We ran hybrid DFT (HSE06) on Pb$_7$SnS$_6$Se$_2$ [C2/m] and found that its volume per atom is 27.0 Å^3/atom.
We ran GW (G0W0@HSE06) on TlNbF$_8$ [Amm2] (at the lattice parameters of ScNbF$_8$) and found that its calculated energy gap is 5.39 eV.